Calculated properties

DFT (PBE) gives BaSr2Hf3O9 in Cmmm an E_form of -3.4 eV per atom. WC gives CuAu-I-type MnPd (+4.5% [100]/[001] shear strain) a calculated band gap of 0.0 eV. DFT (PBE) gives NiAg in Cmmm a total magnetic moment per atom of 0.1 μB/atom. DFT (r2SCAN) predicts that orthorhombic Li₃TaO₄ in Pmn2₁ (uniaxially strained by +0.5% along [001]) has a unit-cell parameter a of 6.502 Å, a b of 5.599 Å, a c lattice constant of 4.916 Å, a calculated density of 4.932 g/cc, an average nearest-neighbor distance of 1.892 Å and a distance from lithium to the closest atom in its first coordination shell of 1.950 Å.